Computed values

At the r2SCAN level, Cu2ZrO5 in P21/c shows a formation enthalpy of -1.70 eV per atom.